Relaxed structures from a DFT study of a Si dangling bond (backed by three Si, a centre of the Pb family) near the interface of SiO2 on Si0.75Ge0.25(110) strained to Si

They can include metastable forms and reference structures, such as a clean host or a free molecule. Learned potentials proposed many of the starting structures, and made any amorphous part.

A reaction's end (FGe24H6O73Si128, net moment 1 μB), relaxed in r2SCAN:
232
Lattice="10.8886 0 0 0 11.5491 0 -0.1192 0.8476 31.2664" pbc="T T T"
Si 1.474 4.083 0.575
Si 7.977 6.106 0.646
Si 1.46 7.868 0.626
Si 1.515 0.331 0.652
Si 7.96 2.152 0.665
Si 2.855 5.998 0.709
Si 2.897 2.221 0.814
Si 6.719 4.139 0.832
Si 6.673 8.031 0.804
Si 8.041 9.942 0.779
Si 6.613 0.235 0.856
Si 2.621 9.863 0.875
Si -0.005 0.294 2.511
Si 9.483 2.189 2.502
Si -0.01 4.115 2.478
Si 9.476 6.024 2.493
Ge 0.007 7.939 2.554
Si 9.522 9.915 2.599
Si 4.018 6.045 2.736
Si 3.976 9.901 2.736
Si 5.328 0.251 2.784
Si 4.052 2.199 2.813
Ge 5.42 4.133 2.805
Ge 5.383 7.996 2.779
Si 1.234 0.262 4.546
Si 8.14 2.191 4.493
Si 1.274 4.158 4.5
Si 8.186 6.043 4.514
Si 6.772 0.281 4.618
Si 2.657 6.045 4.621
Si 1.292 7.948 4.603
Ge 8.179 9.898 4.595
Ge 2.602 2.198 4.657
Si 6.843 4.131 4.676
Si 6.81 7.945 4.665
Ge 2.644 9.9 4.683
Si 10.845 0.242 6.514
Ge 9.458 2.165 6.496
Ge 10.857 4.148 6.504
Si 4.069 6.043 6.519
Si 9.489 6.088 6.478
Si 10.857 7.979 6.548
Si 5.448 0.252 6.567
Ge 4.064 2.202 6.602
Si 5.453 4.142 6.566
Si 5.425 7.97 6.574
Si 4.074 9.895 6.604
Si 9.504 9.887 6.577
Ge 8.116 6.06 8.434
Ge 1.335 0.263 8.481
Si 6.783 0.264 8.495
Si 2.692 2.216 8.542
Si 8.117 2.188 8.481
Si 1.326 4.105 8.486
Si 6.766 4.101 8.5
Ge 2.707 6.05 8.485
Si 1.327 7.995 8.482
Si 6.742 8.004 8.527
Si 2.728 9.871 8.53
Si 8.139 9.896 8.498
Si 9.481 2.186 10.404
Si -0.019 4.084 10.415
Si 4.07 6.084 10.437
Ge 9.535 6.06 10.408
Si 0.008 8.017 10.437
Si 9.505 9.899 10.416
Si 10.846 11.818 10.447
Si 4.005 2.2 10.474
Ge 5.41 4.123 10.467
Si 5.423 7.986 10.483
Si 4.028 9.861 10.491
Ge 5.399 11.813 10.452
Si 8.127 2.191 12.332
Si 2.673 2.186 12.404
Si 1.313 4.101 12.355
Si 6.776 4.093 12.421
Ge 2.671 6.064 12.358
Ge 8.129 6.052 12.394
Si 1.301 8.019 12.413
Si 6.739 7.992 12.439
Si 2.7 9.9 12.435
Ge 8.156 9.898 12.39
Si 1.337 11.805 12.369
Si 6.77 11.833 12.408
Si 4.051 2.17 14.314
Ge 9.514 2.217 14.264
Si 5.419 4.072 14.34
Si 0.003 4.151 14.299
Ge 4.097 6.067 14.333
Si 9.524 6.063 14.316
Si 5.414 11.825 14.33
Si -0.033 7.98 14.362
Si 5.421 8.035 14.399
Si 4.025 9.921 14.403
Si 9.482 9.866 14.377
Ge 0.012 11.782 14.36
Si 1.455 4.098 16.152
Ge 8.069 6.057 16.204
Si 2.774 2.167 16.273
Ge 8.192 2.193 16.282
Si 6.732 4.093 16.279
Si 2.726 6.035 16.264
Si 8.079 9.91 16.264
Si 6.75 11.826 16.263
Ge 1.306 7.973 16.37
Si 6.689 8.024 16.392
Si 2.709 9.924 16.392
Si 1.348 11.848 16.351
Si 0.175 4.195 18.058
Si 9.511 5.944 18.055
Si 4.11 2.183 18.228
Si 9.659 2.324 18.189
Si 4.03 6 18.202
Si 9.413 9.964 18.172
Si 5.453 11.8 18.225
Si 5.436 4.115 18.252
Si 10.669 7.971 18.259
Si -0.037 11.81 18.281
Si 5.292 7.95 18.372
Si 4.001 9.978 18.397
H 3.184 2.168 19.401
O 8.626 2.759 19.402
O 8.598 5.513 19.366
O 1.033 4.345 19.474
O 3.074 6.026 19.542
O 6.446 11.743 19.541
O 6.384 4.115 19.61
O 8.518 10.085 19.558
O 0.848 11.581 19.653
O 6.107 7.677 19.801
O 3.125 10.278 19.775
Si 7.964 4.138 19.948
Si 1.902 5.345 20.411
Si 0.276 7.921 20.545
Si 7.434 10.859 20.464
Si 1.772 10.647 20.604
O 0.999 6.537 21.026
O 1.08 9.248 21.021
H 9.839 7.961 21.193
Si 6.102 8.203 21.327
O 6.648 9.726 21.312
O 8.279 4.147 21.507
O 8.121 11.881 21.509
O 2.528 4.487 21.613
O 4.61 8.246 21.973
O 1.973 11.459 21.978
O 6.967 7.227 22.314
O 4.984 3.984 22.534
O 3.136 2.096 22.593
Si 3.387 3.691 22.693
Si 7.735 0.841 22.995
O 6.645 2.025 22.968
Si 8.738 4.616 22.962
O 9.178 6.182 23.036
Si 2.119 0.982 23.177
O 9.991 3.739 23.458
Si 8.081 7.287 23.508
Si 6.103 3.413 23.573
Si 4.416 8.353 23.58
O 0.748 1.709 23.651
O 8.392 8.881 23.693
O 9.069 1.287 23.761
O 7.381 4.375 23.838
O 7.036 11.192 23.791
O 3.164 9.277 23.971
Si 10.242 2.305 24.177
O 2.95 4.106 24.204
O 4.09 6.863 24.152
O 5.782 8.966 24.222
Si 7.195 9.736 24.422
O 2.722 11.783 24.488
H 0.377 9.259 24.907
O 0.81 10.114 24.94
O 5.331 3.246 24.999
Si 2.418 10.274 25.009
O 7.8 6.852 25.066
Si 3.893 3.814 25.495
Si 3.624 6.692 25.7
O 10.143 2.543 25.785
O 2.026 6.957 25.87
O 7.514 9.944 25.994
O 10.295 7.151 26.076
O 9.065 4.886 26.335
O 4.035 5.234 26.265
Si 8.813 6.484 26.281
O 3.189 2.725 26.433
O 4.444 7.832 26.478
O 2.971 10.016 26.519
H 6.371 12.184 26.468
Si 0.798 7.068 26.915
Si 9.482 3.447 26.952
Si 6.691 10.878 27.048
Si 4.088 9.162 27.326
O 5.365 10.1 27.493
O 8.174 7.07 27.644
O 8.166 2.791 27.652
O 1.447 1.343 27.824
O 0.963 8.383 27.82
Si 2.676 2.376 27.908
O 0.829 5.843 27.942
O 10.508 3.607 28.198
O 7.525 11.069 28.415
O 9.925 12.112 28.574
O 2.197 3.724 28.674
O 9.67 9.506 28.713
O 3.868 1.695 28.75
Si 0.793 4.511 28.829
O 3.756 8.546 28.793
Si 7.582 3.375 29.048
O 7.648 4.971 29.003
Si 7.513 6.565 29.024
Si 0.347 9.225 29.035
Si 0.601 12.162 28.981
O 5.956 7.015 29.111
O 1.124 10.639 29.126
Si 8.959 10.914 29.088
O 6.022 3.01 29.183
Si 4.761 7.838 29.848
Si 4.837 2.224 29.913
F 3.76 10.875 29.894
H 4.56 11.262 30.225
O 8.361 7.082 30.318
O 0.732 1.361 30.412
O 8.401 2.859 30.36
O 0.542 4.855 30.39
O 0.495 8.519 30.484
O 5.5 0.974 30.747
O 3.84 6.846 30.738
O 8.85 10.973 30.697
O 5.492 8.94 30.796
O 3.989 3.125 30.942
H 5.635 5.014 30.979

A reaction's end (FGe24H6O73Si128, net moment 1 μB), relaxed in r2SCAN:
232
Lattice="10.8886 0 0 0 11.5491 0 -0.1192 0.8476 31.2664" pbc="T T T"
Si 1.498 4.104 0.549
Si 1.431 0.37 0.625
Si 7.95 2.174 0.636
Si 7.979 6.089 0.627
Si 1.425 7.881 0.63
Si 2.858 6.038 0.671
Si 2.601 9.908 0.673
Si 2.89 2.214 0.776
Si 6.696 4.146 0.83
Si 6.708 8.027 0.849
Si 8.05 9.948 0.811
Si 6.637 0.252 0.876
H 4.796 9.87 1.15
Si 10.869 0.319 2.523
Si 9.49 2.225 2.471
Si 0.021 4.132 2.467
Si 9.494 6.032 2.47
Si 4.071 9.917 2.545
Ge 0.012 7.96 2.574
Si 9.53 9.93 2.617
Si 4.019 6.048 2.712
Si 5.361 0.304 2.81
Si 4.039 2.209 2.791
Ge 5.411 4.136 2.802
Ge 5.42 7.956 2.826
Si 1.255 0.278 4.529
Si 8.162 2.209 4.478
Si 1.283 4.169 4.5
Si 8.21 6.046 4.504
Si 6.791 0.306 4.64
Si 2.671 6.049 4.609
Si 1.309 7.949 4.602
Ge 2.662 9.902 4.615
Ge 8.183 9.912 4.605
Ge 2.615 2.214 4.651
Si 6.852 4.141 4.664
Si 6.837 7.945 4.702
Si -0.019 0.242 6.503
Ge 9.48 2.173 6.482
Ge -0.015 4.156 6.506
Si 4.083 6.05 6.512
Si 9.507 6.095 6.473
Si -0.014 7.99 6.548
Si 5.462 0.265 6.574
Ge 4.078 2.214 6.597
Si 5.47 4.151 6.562
Si 5.439 7.975 6.588
Si 4.091 9.904 6.556
Si 9.518 9.896 6.578
Ge 8.13 6.069 8.43
Ge 1.351 0.271 8.474
Si 6.796 0.27 8.5
Si 2.706 2.225 8.538
Si 8.134 2.191 8.47
Si 1.34 4.112 8.489
Si 6.783 4.106 8.494
Ge 2.721 6.056 8.48
Si 1.343 8.003 8.479
Si 6.755 8.012 8.537
Si 2.744 9.879 8.498
Si 8.154 9.903 8.5
Si 9.493 2.191 10.399
Si -0.008 4.09 10.416
Si 4.082 6.089 10.435
Ge 9.548 6.066 10.406
Si 0.022 8.023 10.436
Si 9.518 9.904 10.419
Si -0.029 11.823 10.442
Si 4.018 2.205 10.471
Ge 5.424 4.128 10.462
Si 5.434 7.992 10.488
Si 4.039 9.867 10.471
Ge 5.411 11.818 10.454
Si 8.138 2.195 12.328
Si 2.683 2.191 12.401
Si 1.323 4.105 12.358
Si 6.787 4.097 12.418
Ge 2.682 6.067 12.358
Ge 8.139 6.057 12.392
Si 1.312 8.022 12.412
Si 6.749 7.996 12.443
Si 2.712 9.903 12.422
Ge 8.167 9.902 12.392
Si 1.348 11.809 12.364
Si 6.78 11.837 12.41
Si 4.06 2.174 14.312
Ge 9.523 2.219 14.261
Si 5.429 4.075 14.338
Si 0.011 4.154 14.303
Ge 4.103 6.069 14.338
Si 9.533 6.066 14.317
Si 5.422 11.828 14.33
Si -0.024 7.983 14.361
Si 5.429 8.036 14.401
Si 4.034 9.922 14.395
Si 9.49 9.868 14.381
Ge 0.02 11.784 14.355
Si 1.459 4.1 16.161
Ge 8.08 6.056 16.208
Si 2.78 2.169 16.27
Ge 8.203 2.195 16.28
Si 6.741 4.093 16.276
Si 2.73 6.036 16.271
Si 8.083 9.911 16.269
Si 1.354 11.85 16.345
Si 6.757 11.829 16.263
Ge 1.309 7.974 16.372
Si 6.695 8.022 16.395
Si 2.714 9.925 16.385
Si 0.188 4.195 18.075
Si 9.518 5.942 18.065
Si 4.113 2.182 18.224
Si 9.666 2.326 18.191
Si 5.442 4.111 18.247
Si 4.034 5.993 18.212
Si 9.413 9.97 18.18
Si 5.455 11.8 18.221
Si 10.668 7.974 18.262
Si -0.033 11.812 18.274
Si 5.292 7.947 18.372
Si 4.005 9.975 18.39
H 3.188 2.169 19.397
O 8.628 2.755 19.401
O 8.601 5.507 19.373
O 1.044 4.34 19.494
O 6.442 11.742 19.54
O 6.385 4.11 19.608
O 3.095 6 19.565
O 8.526 10.102 19.57
O 0.857 11.584 19.642
O 6.107 7.675 19.8
O 3.13 10.274 19.768
Si 7.964 4.131 19.951
Si 1.91 5.341 20.435
Si 0.279 7.925 20.545
Si 7.427 10.865 20.472
Si 1.778 10.649 20.596
O 1.009 6.546 21.025
O 1.082 9.254 21.018
H 9.843 7.962 21.194
Si 6.107 8.196 21.328
O 6.642 9.724 21.309
O 8.267 4.133 21.512
O 8.093 11.896 21.522
O 2.513 4.505 21.666
O 4.622 8.221 21.99
O 1.978 11.466 21.965
O 6.985 7.22 22.299
O 3.119 2.103 22.607
O 4.965 3.992 22.58
Si 3.37 3.695 22.741
Si 7.709 0.84 23.014
O 6.618 2.022 23.011
Si 8.731 4.606 22.965
O 9.186 6.169 23.029
Si 2.101 0.982 23.174
O 9.979 3.726 23.461
Si 8.096 7.282 23.496
O 0.723 1.696 23.641
Si 6.091 3.42 23.613
Si 4.435 8.339 23.598
O 8.411 8.875 23.675
O 9.045 1.28 23.782
O 7.378 4.377 23.848
O 7.019 11.174 23.791
O 3.191 9.279 23.971
Si 10.225 2.295 24.184
O 4.108 6.861 24.199
O 5.809 8.933 24.235
O 2.937 4.077 24.263
Si 7.215 9.72 24.42
O 2.688 11.774 24.484
H 0.348 9.221 24.831
O 0.775 10.08 24.824
O 5.335 3.27 25.049
Si 2.375 10.258 24.975
O 7.811 6.854 25.054
Si 3.888 3.808 25.557
Si 3.616 6.704 25.741
O 10.138 2.538 25.792
O 2.015 6.979 25.865
O 7.559 9.934 25.986
O 10.294 7.152 26.092
O 9.07 4.884 26.328
O 4.005 5.241 26.312
Si 8.813 6.48 26.277
H 6.627 0.722 26.464
O 3.228 2.698 26.507
O 4.403 7.852 26.547
O 2.846 9.992 26.508
Si 0.798 7.05 26.924
Si 9.465 3.443 26.953
Si 6.732 10.914 26.998
O 5.277 10.289 27.213
Si 4.064 9.256 27.281
O 8.13 2.8 27.621
O 8.161 7.054 27.636
O 1.376 1.312 27.808
Si 2.646 2.296 27.947
O 0.869 5.781 27.897
O 0.957 8.334 27.878
O 10.473 3.599 28.214
O 7.444 10.936 28.449
O 9.838 12.063 28.546
O 2.17 3.646 28.716
O 9.624 9.453 28.717
O 3.766 1.527 28.824
Si 0.788 4.478 28.826
O 3.842 8.812 28.824
O 7.44 4.963 28.93
Si 7.471 3.364 28.992
Si 7.454 6.561 28.994
Si 0.51 12.149 28.967
O 5.935 2.894 29.083
O 5.936 7.126 29.081
Si 0.299 9.194 29.057
Si 8.898 10.854 29.095
O 1.042 10.629 29.151
Si 4.767 7.957 29.843
Si 4.81 2.097 29.914
O 8.324 2.91 30.309
O 8.34 7.003 30.292
O 0.627 1.382 30.386
O 0.542 4.876 30.377
O 0.432 8.491 30.509
F 3.363 10.844 30.596
O 3.786 6.947 30.654
O 8.83 10.945 30.704
O 5.552 0.966 30.794
O 3.982 3.067 30.915
O 5.506 8.963 30.869
H 5.601 5.031 30.981

A reaction's end (FGe24H6O73Si128, net moment 1 μB), relaxed in r2SCAN:
232
Lattice="10.8886 0 0 0 11.5491 0 -0.1192 0.8476 31.2664" pbc="T T T"
Si 1.494 4.086 0.553
Si 7.97 6.108 0.65
Si 1.482 0.329 0.651
Si 7.961 2.177 0.662
Si 2.856 6.019 0.678
Si 1.438 7.87 0.669
Si 6.641 0.251 0.85
Si 2.895 2.201 0.782
Si 6.702 4.149 0.832
Si 8.06 9.954 0.802
Si 6.7 8.05 0.853
Si 2.575 9.866 0.945
Si -0.01 0.308 2.518
Si 9.49 2.213 2.494
Si 0.011 4.125 2.47
Si 9.475 6.018 2.495
Ge -0.007 7.939 2.583
Si 9.531 9.924 2.615
Si 4.029 6.047 2.709
Si 3.995 9.908 2.743
Si 5.344 0.258 2.773
Si 4.046 2.192 2.791
Ge 5.413 4.128 2.808
Ge 5.389 7.997 2.804
Si 1.24 0.269 4.545
Si 8.145 2.2 4.487
Si 1.285 4.165 4.496
Si 8.185 6.039 4.516
Si 6.775 0.291 4.617
Ge 2.61 2.202 4.648
Si 2.667 6.051 4.603
Si 1.302 7.952 4.609
Ge 8.178 9.905 4.601
Si 6.839 4.131 4.678
Si 6.817 7.947 4.682
Ge 2.652 9.908 4.682
Si 10.85 0.246 6.512
Ge 9.463 2.17 6.49
Ge -0.024 4.152 6.499
Si 4.074 6.047 6.51
Si 9.494 6.089 6.477
Si 10.862 7.982 6.55
Si 5.452 0.258 6.567
Ge 4.066 2.205 6.598
Si 5.454 4.144 6.568
Si 5.428 7.974 6.583
Si 4.078 9.9 6.608
Si 9.508 9.891 6.579
Ge 8.12 6.062 8.433
Ge 1.337 0.265 8.48
Si 6.788 0.267 8.494
Si 2.693 2.218 8.538
Si 8.122 2.191 8.477
Si 1.33 4.107 8.484
Si 6.769 4.103 8.499
Ge 2.709 6.052 8.477
Si 1.33 7.997 8.484
Si 6.746 8.006 8.531
Si 2.731 9.873 8.532
Si 8.143 9.899 8.499
Si 9.484 2.188 10.402
Si -0.017 4.086 10.414
Si 4.072 6.086 10.432
Ge 9.538 6.061 10.409
Si 0.01 8.019 10.438
Si 9.507 9.9 10.417
Si 10.848 11.82 10.446
Si 4.007 2.201 10.471
Ge 5.411 4.124 10.464
Si 5.424 7.988 10.485
Si 4.03 9.863 10.492
Ge 5.401 11.814 10.45
Si 8.128 2.192 12.329
Si 2.674 2.187 12.401
Si 1.315 4.101 12.354
Si 6.777 4.094 12.419
Ge 2.672 6.065 12.354
Ge 8.13 6.052 12.394
Si 1.303 8.02 12.413
Si 6.74 7.992 12.44
Si 2.702 9.901 12.436
Ge 8.157 9.899 12.39
Si 1.338 11.806 12.367
Si 6.771 11.834 12.407
Si 4.051 2.171 14.311
Ge 9.514 2.217 14.262
Si 5.419 4.072 14.336
Si 0.003 4.151 14.298
Ge 4.096 6.067 14.331
Si 9.524 6.063 14.317
Si 5.414 11.825 14.329
Si -0.033 7.98 14.361
Si 5.421 8.035 14.398
Si 4.026 9.921 14.403
Si 9.482 9.866 14.377
Ge 0.011 11.782 14.356
Si 1.453 4.098 16.153
Ge 8.07 6.055 16.207
Si 2.773 2.166 16.27
Ge 8.193 2.194 16.279
Si 6.731 4.092 16.275
Si 2.724 6.034 16.261
Si 8.078 9.91 16.264
Si 1.348 11.848 16.346
Si 6.75 11.827 16.262
Ge 1.304 7.972 16.369
Si 6.689 8.022 16.39
Si 2.707 9.922 16.391
Si 0.176 4.195 18.061
Si 9.509 5.942 18.061
Si 4.107 2.18 18.224
Si 9.658 2.324 18.187
Si 5.433 4.112 18.245
Si 4.029 5.997 18.199
Si 9.411 9.966 18.172
Si 5.449 11.798 18.221
Si 10.665 7.971 18.259
Si -0.038 11.811 18.273
Si 5.29 7.947 18.366
Si 4 9.974 18.392
H 3.182 2.166 19.398
O 8.625 2.754 19.402
O 8.601 5.507 19.375
O 1.033 4.344 19.479
O 3.078 6.021 19.544
O 6.437 11.737 19.542
O 6.38 4.112 19.604
O 8.521 10.093 19.561
O 0.85 11.581 19.643
O 6.107 7.67 19.796
O 3.127 10.272 19.774
Si 7.959 4.131 19.948
Si 1.903 5.346 20.413
Si 0.275 7.923 20.542
Si 7.428 10.859 20.464
Si 1.772 10.647 20.596
O 1.002 6.543 21.024
O 1.078 9.251 21.021
H 9.841 7.961 21.194
Si 6.114 8.191 21.321
O 6.65 9.718 21.309
O 8.256 4.131 21.511
O 8.104 11.888 21.512
O 2.525 4.497 21.624
O 4.631 8.221 21.991
O 1.972 11.466 21.966
O 6.984 7.215 22.301
O 3.123 2.104 22.606
O 4.977 3.986 22.55
Si 3.379 3.699 22.706
Si 7.718 0.836 23.001
O 6.628 2.018 22.995
Si 8.728 4.601 22.96
O 9.188 6.162 23.027
Si 2.103 0.984 23.171
O 9.977 3.721 23.456
Si 8.101 7.277 23.491
O 0.729 1.699 23.649
Si 6.092 3.414 23.593
Si 4.449 8.343 23.595
O 8.417 8.871 23.66
O 9.052 1.271 23.775
O 7.376 4.372 23.849
O 7.022 11.172 23.778
O 3.198 9.275 23.966
Si 10.225 2.293 24.183
O 2.943 4.117 24.218
O 4.13 6.87 24.21
O 5.814 8.94 24.251
Si 7.23 9.722 24.407
O 2.696 11.772 24.478
H 0.367 9.209 24.837
O 0.789 10.071 24.853
O 5.318 3.254 25.019
Si 2.389 10.257 24.968
O 7.822 6.857 25.054
Si 3.874 3.808 25.515
Si 3.62 6.686 25.739
O 10.129 2.538 25.789
O 2.023 6.974 25.856
O 7.6 9.941 25.967
O 10.302 7.166 26.092
O 9.083 4.894 26.343
O 4.009 5.223 26.299
Si 8.822 6.49 26.28
O 3.161 2.709 26.433
H 6.64 0.721 26.46
O 2.892 9.989 26.496
O 4.408 7.806 26.595
Si 0.807 7.042 26.918
Si 9.473 3.446 26.958
Si 6.778 10.914 26.987
Si 4.109 9.244 27.248
O 5.333 10.255 27.208
O 8.143 2.81 27.642
O 8.167 7.079 27.634
O 1.424 1.306 27.822
Si 2.669 2.325 27.911
O 0.861 5.767 27.879
O 0.994 8.307 27.89
O 10.493 3.579 28.211
O 7.491 10.94 28.435
O 9.89 12.053 28.558
O 3.868 1.623 28.721
O 2.19 3.662 28.697
O 9.66 9.445 28.713
Si 0.798 4.473 28.821
O 3.884 8.868 28.84
Si 7.524 3.39 29.028
O 7.562 4.99 28.976
Si 7.491 6.584 29.009
Si 0.567 12.125 28.973
O 5.97 3.003 29.126
O 5.943 7.099 29.073
Si 0.331 9.182 29.059
O 1.1 10.601 29.103
Si 8.94 10.849 29.096
H 3.632 10.177 29.612
Si 4.842 2.148 29.891
Si 4.793 7.921 29.856
F 3.571 11.001 30.102
O 8.359 2.896 30.339
O 8.333 7.08 30.312
O 0.69 1.315 30.408
O 0.551 4.871 30.37
O 0.471 8.52 30.525
O 3.763 6.946 30.627
O 5.595 1 30.741
O 8.856 10.928 30.701
O 3.97 3.059 30.904
O 5.501 8.962 30.858
H 5.6 5.031 30.989

A reaction's end (FGe24H6O73Si128, net moment 1 μB), relaxed in r2SCAN:
232
Lattice="10.8886 0 0 0 11.5491 0 -0.1192 0.8476 31.2664" pbc="T T T"
Si 1.5 4.072 0.543
Si 1.52 7.87 0.546
Si 7.985 6.104 0.63
Si 1.415 0.379 0.666
Si 7.962 2.179 0.653
Si 2.882 5.971 0.661
Si 2.898 2.194 0.781
Si 6.71 4.149 0.831
Si 6.702 8.042 0.827
Si 8.07 9.944 0.792
Si 2.666 9.976 0.776
Si 6.665 0.244 0.855
Si 10.852 0.329 2.546
Si 9.491 2.238 2.485
Si 0.03 4.135 2.463
Si 9.512 6.044 2.46
Ge 0.039 7.976 2.565
Si 9.535 9.927 2.609
Si 4.027 6.048 2.704
Si 3.992 9.907 2.715
Si 5.347 0.257 2.765
Si 4.049 2.192 2.791
Ge 5.416 4.131 2.801
Ge 5.396 7.995 2.783
Si 8.151 2.211 4.478
Si 1.291 4.172 4.494
Si 8.207 6.055 4.491
Si 1.238 0.283 4.553
Si 6.783 0.298 4.604
Ge 2.616 2.211 4.648
Si 2.674 6.056 4.601
Si 1.302 7.951 4.61
Ge 2.638 9.912 4.648
Ge 8.182 9.908 4.595
Si 6.853 4.146 4.664
Si 6.821 7.952 4.666
Si 10.848 0.253 6.516
Ge 9.464 2.178 6.485
Ge -0.021 4.158 6.495
Si 4.079 6.052 6.506
Si 9.496 6.095 6.466
Si 10.862 7.986 6.549
Si 5.46 0.265 6.553
Ge 4.076 2.215 6.593
Si 5.466 4.154 6.558
Si 5.434 7.978 6.569
Si 4.083 9.907 6.567
Si 9.51 9.896 6.574
Ge 8.122 6.067 8.424
Ge 1.342 0.272 8.476
Si 6.79 0.271 8.486
Si 2.7 2.225 8.534
Si 8.123 2.196 8.471
Si 1.333 4.112 8.48
Si 6.772 4.108 8.494
Ge 2.714 6.056 8.474
Si 1.335 8.002 8.478
Si 6.748 8.011 8.523
Si 2.736 9.88 8.503
Si 8.145 9.903 8.495
Si 9.486 2.191 10.397
Si -0.014 4.09 10.41
Si 4.074 6.089 10.431
Ge 9.541 6.066 10.401
Si 0.015 8.022 10.434
Si 9.511 9.903 10.414
Si -0.037 11.823 10.442
Ge 5.405 11.818 10.443
Si 4.01 2.205 10.468
Ge 5.415 4.128 10.461
Si 5.428 7.99 10.478
Si 4.034 9.867 10.472
Si 8.131 2.194 12.326
Si 2.677 2.189 12.398
Si 1.317 4.104 12.353
Si 6.78 4.096 12.416
Ge 2.675 6.067 12.355
Ge 8.133 6.055 12.388
Si 1.306 8.022 12.41
Si 6.742 7.994 12.436
Si 2.705 9.902 12.421
Ge 8.16 9.901 12.388
Si 1.341 11.808 12.364
Si 6.774 11.836 12.402
Si 4.054 2.172 14.309
Ge 9.518 2.217 14.259
Si 5.423 4.073 14.335
Si 0.006 4.153 14.299
Ge 4.098 6.067 14.335
Si 9.527 6.064 14.314
Si 5.417 11.826 14.324
Si -0.03 7.981 14.359
Si 5.424 8.034 14.396
Si 4.029 9.92 14.393
Si 9.484 9.866 14.378
Ge 0.014 11.782 14.354
Si 1.454 4.098 16.156
Ge 8.075 6.054 16.205
Si 2.775 2.167 16.267
Ge 8.198 2.192 16.278
Si 6.737 4.091 16.273
Si 2.726 6.035 16.269
Si 8.079 9.908 16.266
Si 1.35 11.847 16.345
Si 6.753 11.826 16.257
Ge 1.304 7.972 16.369
Si 6.69 8.02 16.392
Si 2.71 9.922 16.384
Si 0.183 4.192 18.07
Si 9.514 5.94 18.062
Si 4.109 2.179 18.221
Si 9.662 2.323 18.189
Si 5.439 4.108 18.244
Si 4.031 5.99 18.209
Si 9.41 9.966 18.177
Si 5.451 11.797 18.216
Si 10.665 7.971 18.26
Si -0.035 11.809 18.274
Si 5.29 7.943 18.372
Si 4.003 9.972 18.389
H 3.185 2.167 19.395
O 8.625 2.752 19.399
O 8.599 5.505 19.37
O 1.04 4.337 19.488
O 6.439 11.738 19.535
O 6.382 4.108 19.605
O 3.094 5.993 19.564
O 8.522 10.098 19.567
O 0.853 11.58 19.643
O 6.107 7.67 19.8
O 3.129 10.274 19.768
Si 7.961 4.129 19.949
Si 1.907 5.334 20.432
Si 0.28 7.92 20.543
Si 7.424 10.862 20.467
Si 1.776 10.646 20.597
O 1.007 6.54 21.022
O 1.084 9.248 21.016
H 9.845 7.959 21.193
Si 6.109 8.191 21.327
O 6.64 9.72 21.306
O 8.264 4.131 21.51
O 8.09 11.895 21.515
O 2.508 4.492 21.659
O 4.624 8.213 21.99
O 1.977 11.461 21.967
O 6.99 7.22 22.301
O 3.12 2.095 22.618
O 4.962 3.987 22.575
Si 3.367 3.689 22.738
Si 7.707 0.837 23.008
O 6.619 2.023 23.009
Si 8.729 4.604 22.962
O 9.189 6.165 23.025
Si 2.099 0.973 23.179
O 9.974 3.719 23.46
Si 8.104 7.281 23.497
O 0.721 1.69 23.642
Si 6.089 3.42 23.609
Si 4.437 8.333 23.597
O 8.413 8.876 23.677
O 9.043 1.27 23.778
O 7.374 4.38 23.845
O 7.013 11.17 23.779
O 3.194 9.273 23.972
Si 10.221 2.288 24.182
O 4.11 6.856 24.202
O 5.811 8.927 24.234
O 2.935 4.082 24.258
Si 7.215 9.721 24.416
O 2.681 11.761 24.491
O 0.778 10.057 24.842
H 0.354 9.197 24.871
O 5.331 3.269 25.044
Si 2.378 10.243 24.983
O 7.834 6.852 25.058
Si 3.884 3.807 25.552
Si 3.629 6.703 25.748
O 10.133 2.528 25.79
O 2.035 7.003 25.891
O 7.552 9.945 25.981
O 10.317 7.151 26.109
O 9.089 4.883 26.341
O 4.004 5.235 26.315
Si 8.833 6.48 26.283
H 6.579 0.723 26.438
O 3.216 2.694 26.493
O 4.435 7.845 26.547
O 2.858 9.972 26.514
Si 0.815 7.039 26.95
Si 9.474 3.435 26.957
Si 6.724 10.926 26.991
Si 4.077 9.239 27.29
O 5.287 10.275 27.253
O 8.137 2.802 27.631
O 8.179 7.064 27.636
O 1.419 1.272 27.831
Si 2.675 2.276 27.945
O 0.899 5.74 27.88
O 0.958 8.291 27.949
O 10.495 3.568 28.21
O 7.463 10.989 28.426
O 9.877 12.067 28.545
O 2.191 3.613 28.732
O 9.623 9.468 28.684
O 3.827 1.52 28.789
Si 0.808 4.448 28.822
O 3.841 8.776 28.826
Si 7.487 3.377 29.003
O 7.514 4.976 28.954
Si 7.481 6.574 29
Si 0.543 12.124 28.99
O 5.932 2.97 29.078
O 5.955 7.116 29.08
Si 0.275 9.18 29.094
Si 8.912 10.873 29.076
O 1.06 10.599 29.196
Si 4.772 7.922 29.845
Si 4.849 2.099 29.894
O 8.32 2.891 30.322
O 8.35 7.042 30.299
O 0.646 1.354 30.412
O 0.55 4.856 30.369
O 0.313 8.52 30.575
O 5.668 0.984 30.72
O 3.833 6.868 30.656
O 8.846 10.948 30.685
F 3.528 11.067 30.785
O 3.993 3.005 30.928
O 5.485 8.96 30.861
H 2.633 9.093 30.915
H 5.619 5.016 30.979
